Simulation summary

Within r2SCAN meta-GGA, NbAsO4 (space group #2) is found to have a hole mass (at 8° from [101]) of 1.3 m_e, a hole mass (at 22° from [10−1]) of 2.8 m_e and a hole mass (at 16° from the normal to the ac plane) of 7.7 m_e.
RbNbH2Cl8 (space group #2) was studied in r2SCAN+rVV10, where its hole mass (at 20° from [110]) equals 2.4 m_e, its hole mass (at 23° from [1−10]) equals 6.2 m_e and its hole mass (at 20° from [101]) equals 26 m_e.